Calculated properties

amorphous 1:4:1 indium-gallium-zinc oxide, Zn atom (bonded to 5 O; 3.70 Å from the defect) at interstitial H (charge -1; as a hydroxyl; nearest metals Ga at 2.5 Å, Ga at 2.6 Å, In at 2.8 Å, Ga at 2.8 Å and Ga at 3.6 Å)
functional: LAK on r²SCAN geometries
remark: such values missed their lab check; a learned potential made the glass; metals trap two of the electrons, and in HSE06 such forms are almost never as stable as charge +1
zinc-67 quadrupolar coupling C_Q: -17.6 MHz

reactant complex of the gas-phase protolysis Cu(P(CH3)3)(acac) + HCOOH → Cu(P(CH3)3)(HCOO) + Hacac, singlet; Hacac: acetylacetone (enol), acac: acetylacetonate
functional: PW6B95-D3(BJ)//ωB97X-D3(BJ)
remark: not checked against measurements
enthalpy minus the summed enthalpies of the isolated reactants, all at 298 K: -62.8 kJ/mol

inward diffusion of N at the ferromagnetic Ni(111) surface, 2.1 N atoms/nm², from its most stable site on the surface to that up to 2.15 Å deep
functional: rev-vdW-DF2
remark: this method missed its lab check
energy barrier for the entire pathway, neglecting zero-point vibrational energy: 1.09 eV
ZPE(TS) − ZPE(IS): -0.02 eV
rate prefactor ν at 300 °C: 8.1e+12 s⁻¹

a-Ga-Zn-O (cation ratio Ga:Zn = 1:2), 48 Zn atoms, melt-quench model no. 3, without defects
functional: r2SCAN
remark: such values missed their lab check; a learned potential made the glass
site-averaged absolute value of C_Q for ⁶⁷Zn (all Zn sites): 21.6 MHz
⟨abs(C_Q)⟩ of ⁶⁷Zn over the 38 sites with 4 Zn–O bonds each: 22.2 MHz
⟨abs(C_Q)⟩ of ⁶⁷Zn over the 10 sites with 5 Zn–O bonds each: 19.4 MHz

α-quartz SiO2(0001) with 9.7 geminal silanols per nm², band of the symmetric Si-O stretch of OH bonded to Si (2 modes per cell) at the reacting site before the step O-H* + HfCl4 → O-HfCl3* + HCl, 1.4 nm² cell
functional: rev-vdW-DF2
remark: such values missed their lab check in r2SCAN+rVV10; less sure, as it couples to atoms that were held
harmonic band position averaged over modes with intensities as weights: 855 1/cm

reaction HCOOH* → HCO* + OH* on Ir(111) precovered with 1.9 (MeCp) per nm², lateral cell area: 1.61 nm²
functional: harmonic transition-state theory on r²SCAN+rVV10//rev-vdW-DF2
remark: the same calculation in rev-vdW-DF2 missed its lab check on clean surfaces' barriers
decadic logarithm of the forward rate coefficient in s⁻¹ at 200 °C: 9.3
decadic logarithm of the forward rate coefficient in s⁻¹ at 300 °C: 9.7
decadic logarithm of the forward rate coefficient in s⁻¹ at 400 °C: 10.0
log10 of the reverse rate constant in s⁻¹ at 300 °C, per site at unit coverages: 8.9

amorphous In-Ga oxide (In:Ga = 2:1), H atom (neighbours In at 1.78 Å (which has 5 O), In at 1.93 Å (4 O); nearest O at 2.48 and 2.51 Å) at interstitial H (charge -1; as H on metal; nearest metals In at 1.8 Å, In at 1.9 Å, In at 2.9 Å, In at 3.0 Å and Ga at 3.7 Å)
functional: LAK on r²SCAN geometries
remark: such values missed their lab check, which had only other elements; a learned potential made the glass; usually not the lowest form at this charge
²H quadrupole coupling constant C_Q: 0.072 MHz
EFG asymmetry parameter η: 0.30

a-In-Zn-O (cation ratio In:Zn = 1:2), O atom (bonded to 2 In and 2 Zn; 2.86 Å from the defect) at an O vacancy holding one H (charge +1; as H on metal; the missing O was bonded to 1 In and 3 Zn; nearest metals Zn at 1.9 Å, Zn at 1.9 Å, In at 2.4 Å, Zn at 2.8 Å and In at 3.0 Å)
functional: LAK on r²SCAN geometries
remark: such values missed their lab check; a learned potential made the glass; includes a lasting rearrangement of the glass
¹⁷O quadrupole coupling C_Q (eQV_zz/h): -2.92 MHz

HF2⁻-mediated Si-Si bond rupture of Si(NH2)3-SiH3 in aqueous solution, a cluster model of SRN (silicon-rich nitride), 3 extra explicit H2O, [etchant] = 1 M, associative pathway
functional: ωB97M-V/SMD//B3LYP-D4
remark: this method missed its lab check; the change with temperature is unreliable; probably overstates the barrier, as another protonated group would leave first; a lower path may exist
overall free-energy barrier ΔG‡ (80 °C, largest climb from the reactants or any earlier minimum): 62.3 kJ/mol
base-10 logarithm of the per-bond Eyring rate in s⁻¹ at 80 °C and an etchant concentration of 1 mol L⁻¹: 3.7

a-InGaZnO4 slab with a surface OH concentration of 6.9 per nm², reaction O-H* + HfCp(NMe2)3 → O-Hf(C5H5)(NMe2)2* + HNMe2 (first ligand exchange), lateral cell size 1.16 nm²
functional: r²SCAN+rVV10
remark: one patch of a glass that a learned potential made
ZPE(TS) − ZPE(adsorbed reactants): -0.04 eV
change in zero-point energy from the separated reactants to the transition state: -0.02 eV
ZPE correction to the pre-reaction adsorption energy: 0.01 eV
vibrational zero-point energy of the separated products relative to the separated reactants: 0.03 eV

monolayer GeTe (SnS type), relaxed from a polar initial structure
functional: PBEsol
remark: not checked against measurements
lattice parameter (armchair): 4.236 Å
zigzag-direction cell parameter: 4.174 Å
thickness t between the top and bottom planes of atoms: 3.04 Å
metal off-centring along the armchair axis: 0.183 Å
2D electric polarization in the plane of the sheet: 255 pC/m
effective charge per metal atom averaged over the polar displacement: 7.7 e

reaction Al(CH3CH(CH2)CH3)2(MeCp)* → Al(CH3CH(CH2)CH3)(MeCp)* + CH3CH(CH2)CH3* on Al-terminated D023-ZrAl3(110)
functional: RPBE//rev-vdW-DF2
apparent activation energy relative to the gas-phase reactant: 0.61 eV

diamond cubic Si (Fd-3m, #227), defect pair of a substitutional gallium atom and the cobalt interstitial, charge 0, spin 1, about C3v symmetry, nucleus: Si with 3 Si at 2.35 to 2.36 Å, 1 Ga at 2.45 Å and 1 Co at 2.72 Å, 2.72 Å from the atom with the most spin, mean of 3 alike
functional: DD-PBE0 on HSE06 geometries
net unpaired spin inside the atomic Voronoi polyhedron: 0.016 electrons

Ga dangling bond backed by two As atoms and one O atom near the Al2O3 interface with the cation-terminated (001) face of In0.5Ga0.5As, 0.5 Å into the In0.5Ga0.5As from interface 1, the upper cation-terminated (001) face of In0.5Ga0.5As against Al2O3, total charge 0, reaction: Ga-H + H′2 → Ga-H′ + HH′
functional: RPBE
remark: one path at one site in one model; not checked against measurements
initial state (IS) energy with the noninteracting neutral passivated defect and H2 gas molecule as the reference: 0.34 eV
energy of the transition state with respect to a lone neutral passivated site and a free H2 molecule: 1.51 eV
final-state energy E_FS measured from the neutral passivated site and gas-phase H2 at infinite separation: 0.26 eV

gaseous GeHI2, name: diiodogermyl radical
functional: G0W0@ωB97X-D3(BJ)//ωB97X-D3(BJ)
remark: not checked against measurements
vertical ionization energy from occupied level 1 (counted from the HOMO, degenerate levels as one): 8.6 eV
vertical ionization energy from occupied level 2 (counted from the HOMO, degenerate levels as one): 9.8 eV
vertical ionization energy from occupied level 3 (counted from the HOMO, degenerate levels as one): 10.2 eV
vertical ionization energy from occupied level 4 (counted from the HOMO, degenerate levels as one): 10.6 eV
vertical ionization energy from occupied level 5 (counted from the HOMO, degenerate levels as one): 11.1 eV
vertical ionization energy from occupied level 6 (counted from the HOMO, degenerate levels as one): 11.7 eV

near-interfacial O_i defect in the a-HfO2/single-layer WSe2 heterostructure, interface 2, depth 6.8 Å into a-HfO2, CN(Hf) = 2 and CN(O) = 1 for charge 0, CN(Hf) = 3 for charge -2
functional: HISS
remark: one site in one model; one charge is only metastable; its depth differs with its charge; the same calculation in HSE06 missed its lab check
E_t − E_V (0/-2, ML WSe2): -0.23 eV